Simulation summary

r²SCAN gives orthorhombic Ir₂CrW in Pmm2, no. 25 a net spin moment of 0.00 μ_B/atom.
r²SCAN gives hexagonal Ga₂Cu₃Sr in P6/mmm, no. 191 a Sr 4d projected DOS at the Fermi level (states/eV per Sr atom) of 0.97, a Cu 3d projected DOS at the Fermi level (states/eV per Cu atom) of 0.10, a Ga 4s projected DOS at the Fermi level (states/eV per Ga atom) of 0.077 and a Ga 4p projected DOS at the Fermi level (states/eV per Ga atom) of 0.49.
r²SCAN gives tetragonal Np₂BaRb₂O₇ in I4/mmm, no. 139 an E(VB) − E(VB−1) in the spin channel of the valence-band maximum of 0.69 eV.
r²SCAN gives rhombohedral Zr₄CaS₈ in R-3m, no. 166 an unscreened plasma frequency of 2.87 eV, an rms band velocity at the Fermi level of 4.51 ×10⁵ m/s, an interconnect figure of merit ρλ of 27.7 ×10⁻¹⁶ Ω m², a lowest Drude plasma frequency of 1.31 eV, a highest plasma frequency ω_p in any direction of 3.39 eV and a resistivity × MFP along the best axis of 20.1 ×10⁻¹⁶ Ω m².
r2SCAN+U shifted to the HSE06 gap predicts that triclinic CrS₂O₈ in P1, no. 1 has a refractive index extrapolated to infinite wavelength of 3.04, a high-frequency relative permittivity of 9.24, a 589 nm refractive index of 1.30, a long-wavelength refractive-index anisotropy of 0.432, a birefringence value (Δn) at λ = 589 nm of 0.475 and a direct absorption edge (α = 1 μm⁻¹) of 0.63 eV.
r²SCAN gives tetragonal CoFe₄Si in P4/mmm, no. 123 a log-log slope of magnetic moment versus volume of 0.86 and an inverse volume compressibility of 193 GPa.
r2SCAN+U predicts that Fe2V4O13 in P21/c has a rigidity modulus of 28.7 GPa, a modulus of elasticity in tension of 70.5 GPa, a transverse contraction ratio of 0.23, a ρ_calc of 3.10 g/cm^3, an inverse volume compressibility of 35.8 GPa and a universal anisotropic index of 1.6. When Fe2V4O13 (phase not stated) is measured, the density is 3.12 g/cm³ (crystalline phase).
r²SCAN gives Nb2VW3Mo6 in Immm a Bader partial charge averaged over Nb sites of 0.68 e, a Bader partial charge averaged over V sites of 0.78 e, a Bader partial charge averaged over W sites of -0.44 e and a Bader partial charge averaged over Mo sites of -0.13 e.
r²SCAN predicts that monoclinic Ga₄GeS₇ in Pc, no. 7 has a Ge-site V_zz of -8.67 ×10²¹ V/m², an asymmetry parameter of the electric field gradient at Ge of 0.60, a modulus of the germanium nuclear quadrupole coupling e²Qq/h of 41.1 MHz and a highest nuclear quadrupole resonance frequency of germanium of 6.65 MHz.
HSE06 predicts that trigonal elemental phosphorus in P-3m1, no. 164 has a calculated lowest direct bandgap of 2.46 eV and a calculated band gap with SOC of 0.81 eV. In the lab, P (A17, Cmce) shows a band gap of 0.3 eV. In the lab, P (black phosphorus, Cmce) shows a band gap of 0.31 eV (single crystal, direct, bulk).
r²SCAN gives orthorhombic monostrontium ruthenate in Cmcm, no. 63 an electron effective mass m* of 1.30 m_e.
r2SCAN+rVV10 gives triclinic C₉H₈INO₂S in P-1, no. 2 an electron effective mass along a direction 3° from [100] of 1.7 m_e and an electron mass 6° off the ab-plane normal of 17 m_e.
r²SCAN predicts that monoclinic W₄Nb in C2/m, no. 12 has a density of electronic states at ε_F of 0.37 per eV per atom.
r²SCAN gives Sr2InHfO6 in P21/c a log-log slope of magnetic moment versus volume of 0.21 and an inverse volume compressibility of 137 GPa.
r2SCAN+rVV10 gives monoclinic iridium(IV) iodide in C2/m, no. 12 a valence band DOS mass of 1.0 m_e, a N_V (300 K) of 2.6e+19 cm^-3 and an energy separation ΔE to the next valence band of 0.23 eV.
r2SCAN+rVV10 gives monoclinic C₃H₄EuN₄O₃ in P2₁/c, no. 14 a Eu-site V_zz of -9.42 ×10²¹ V/m², an asymmetry parameter of the electric field gradient at Eu of 0.82, a modulus of the europium nuclear quadrupole coupling e²Qq/h of 206 MHz and a highest nuclear quadrupole resonance frequency of europium of 56.0 MHz.
r2SCAN+rVV10 gives hexagonal GdBr₂F in P6₃/mmc, no. 194 a Bader partial charge averaged over Gd sites of 2.15 e, a Bader partial charge averaged over Br sites of -0.66 e and a Bader partial charge averaged over F sites of -0.82 e.
HSE06 predicts that rhombohedral Nb₄Ba₅LiO₁₅ in R-3m, no. 166 has a calculated VBM–CBM gap of 0.00 eV.
r²SCAN predicts that BiZrS2 in C2/c has a position of the reflectivity dip of 510 nm and a minimum reflectance of the dip of 29 %.
HSE06 predicts that monoclinic Fe₂SrI₈ in C2/m, no. 12 has a calculated lowest direct bandgap of 2.14 eV and a calculated band gap with SOC of 2.05 eV.
r²SCAN gives orthorhombic Zn₂SiAs₃ in Imm2, no. 44 a resistivity–mean free path product along the worst axis of 267 ×10⁻¹⁶ Ω m².
r2SCAN with spin–orbit coupling predicts that monoclinic GeO₂N in Pm, no. 6 has a r2SCAN gap with SOC of 4.19 eV.
r²SCAN predicts that La5Zn4Ga in P4/mmm has a density of electronic states at ε_F of 0.94 per eV per atom.
r²SCAN predicts that tetragonal OsSmSi₃ in I4mm, no. 107 has an unscreened Drude plasma energy of 4.30 eV, a minimum unscreened ħω_p over polarizations of 3.89 eV, a position of the lowest plasmon resonance of 18.25 eV, a percentage of solar radiation absorbed by an opaque slab of 44 %, a visible transmittance T_vis at a film thickness of 10 nm of 18 % and a spectral width of the indefinite-permittivity range of 0.00 eV.